DFT results

Crystal  Case  Theory  Remark  Quadrupole coupling C_Q of ⁷¹Ga [MHz]
amorphous indium gallium zinc oxide with an atomic ratio of In:Ga:Zn = 1:2:1  Ga atom (bonded to 5 O; 3.86 Å from the defect) at an O vacancy (charge +2; the missing O was bonded to 1 In and 2 Zn; nearest metals Zn at 2.0 Å, In at 2.0 Å, Zn at 2.1 Å, Ga at 3.5 Å and In at 3.7 Å)  HSE06 on r2SCAN geometries  such values missed their lab check; a learned potential made the glass; includes a lasting rearrangement of the glass  20.5